First-principles data

gas-phase reaction BiH2Cl → BiH + HCl
functional: transition-state theory on ωB97M-V
remark: not checked against measurements; the products need a change of spin
log10 k_uni (s⁻¹) in the high-pressure limit at 200 °C: -2.4
log10 k_uni (s⁻¹) in the high-pressure limit at 300 °C: 0.4
log10 k_uni (s⁻¹) in the high-pressure limit at 400 °C: 2.4